Computed values

With PW91, we obtain for ordered Ta0.5Nb0.5HfGe2 [Pmmm] (at the lattice parameters of TaHf2NbSi4) a density of states within about 0.2 eV of the Fermi level of 0.411 states/eV per atom.
Calculations on Hf2MnCo [P4/mmm] (P4/mmm chemical order, 33% hetero-pairs) with r2SCAN yield a density of states within about 0.4 eV of the Fermi level of 0.536 states/eV per atom.
With PET-OMAD-S (machine-learned potential), we obtain for CGeSi14 [P-42m] (remark: without LO-TO splitting) a highest zone-center phonon of 618 cm-1.
With PBE, we obtain for Al2MnAg [P4/mmm] a formation energy of -0.18 eV/atom.
Calculations on B2 LaMg [Pm-3m] with PBE yield a density of states within about 0.2 eV of the Fermi level of 1.069 states/eV per atom and a mean Fermi velocity of 3.479 10⁵ m/s.
With PBEsol, we obtain for Ba2PbTiO6 [Fm-3m] (remark: without LO-TO splitting) a highest zone-center phonon of 731 cm-1.
With PBEsol, we obtain for RuO2 [P42/mnm] a density of 7.160 g/cm³, a mean distance to the nearest neighbour of 1.933 Å, a lattice constant a of 4.466 Å, a lattice constant c of 3.094 Å and a mean distance from the Ru site to its 6 nearest neighbours of 1.960 Å. Experiment gives RuO2 (P42/mnm) a density of 7 g/cm³ and a = 4.491, c = 3.106 Å (tetragonal, 298 K).
With LAK, we obtain for ordered Ge2.5Si0.5N4 [I-4] (remark: doubtful: it includes the strain energy of another functional's geometry) a formation energy of -0.27 eV/atom.